* SiI4/monolayer MoS2, freestanding, coverage 0.72 × 10¹⁴ cm⁻², molecular state: r²SCAN+rVV10 shortest nonbonded I···S distance between adsorbate I and surface S 3.73 Å, largest I-Si bond length change, adsorbed minus free molecule -0.002 Å